Within r²SCAN with spin–orbit coupling, electrons in Zr2TiPd4As4 (Pm) (remark: The undoped crystal's own electrons and holes change the coefficient by 10 μV/K or more up to 10²¹ per cm³ at 300 K, up to 10²¹ at 600 K and up to 10²¹ at 900 K, and the second set's often at heavier doping and lower temperature too. Those values, of which some even have their sign reversed, hang on the overlap, and on giving electrons and holes the same relaxation time. r2SCAN can close a real gap. HSE06 gives these bands no gap) is found to have a highest power factor over relaxation time (300 K) of 0.93 ×10¹⁰ W/(m K² s), a highest power factor over relaxation time (600 K) of 2.0 ×10¹⁰ W/(m K² s) and a highest power factor over relaxation time (900 K) of 1.2 ×10¹⁰ W/(m K² s).
Holes in Ba2Mg(BO3)2 (R-3m) was studied in HSE06 with spin–orbit coupling, where its highest power factor over relaxation time (300 K) equals 6.4 ×10¹⁰ W/(m K² s), its highest power factor over relaxation time (600 K) equals 15 ×10¹⁰ W/(m K² s) and its highest power factor over relaxation time (900 K) equals 26 ×10¹⁰ W/(m K² s).
Within HSE06 with spin–orbit coupling, holes in BaCaGeS4 (P21/m) is found to have a highest power factor over relaxation time (300 K) of 11 ×10¹⁰ W/(m K² s), a highest power factor over relaxation time (600 K) of 20 ×10¹⁰ W/(m K² s) and a highest power factor over relaxation time (900 K) of 28 ×10¹⁰ W/(m K² s).
Within r²SCAN with spin–orbit coupling, holes in ordered CdSnSb0.5P1.5 (C2) (remark: The undoped crystal's own electrons and holes change the coefficient by 10 μV/K or more up to 10¹⁸ per cm³ at 600 K and up to 10¹⁹ at 900 K, and the second set's often at heavier doping and lower temperature too. Those values, of which some even have their sign reversed, hang on the gap, and on giving electrons and holes the same relaxation time. r2SCAN usually makes a gap too narrow. HSE06 gives these bands a gap of 0.79 eV) is found to have a highest power factor over relaxation time (300 K) of 9.8 ×10¹⁰ W/(m K² s), a highest power factor over relaxation time (600 K) of 33 ×10¹⁰ W/(m K² s) and a highest power factor over relaxation time (900 K) of 58 ×10¹⁰ W/(m K² s).